Simulation summary

Crystal & Symmetry & Method & Remark & ΔHf [eV/atom] & experiment \\
\hline
ZnGaAlSe4 & I-4 & DFT (r2SCAN) & - & -0.88 & - \\
AgGaSeTe & P-6m2, #187 & PBE+D3(BJ) & - & 0.03 & - \\
Li2Si2O5 & I41/a & DFT-PBE & doubtful: it includes the strain energy of another functional's geometry & -2.56 & Li2Si2O5 (phase not stated): formation enthalpy = -2.9491 eV/atom (single crystal, 298.15 K, solution calorimetry) \\
antiperovskite CCo3Zn & - & SevenNet-0 (machine-learned potential) & - & -0.06 & - \\
CdHgS4Sn2 & P3m1, #156 & DFT (r2SCAN) & - & -0.31 & - \\
Cd4Mg3SeTe6 & Cm, #8 & PBEsol+D3 & - & -0.50 & - \\
AlGaInSb3 & P3m1, #156 & DFT-PBEsol & - & -0.07 & - \\
AgCuIn4 & I422, #97 & DFT-PBEsol & doubtful: it includes the strain energy of another functional's geometry & 0.00 & - \\
C3SiTaTi7 & Cm, #8 & DFT-PBE & - & -0.44 & - \\
Co6MoTa & P4/mmm, #123 & DFT-PBEsol & - & -0.17 & - \\
GeRu2SiY2 & Pmn21, #31 & DFT-PBE & - & -0.76 & - \\
Hf2ZrSiO8 & I-4m2 & revPBE & doubtful: it includes the strain energy of another functional's geometry & -3.01 & - \\
AsGa4P3 & P-43m, #215 & DFT-PBE & - & -0.40 & - \\
NbMoRuCo & Pmmm & MACE-MPA-0 (machine-learned potential) & - & -0.01 & - \\
N3TaW2 & P-6m2, #187 & DFT-PBE & doubtful: it includes the strain energy of another functional's geometry & -0.40 & - \\
Cd2TiSiO6 & P4/mmm & SevenNet-l3i5 (machine-learned potential) & - & -1.96 & - \\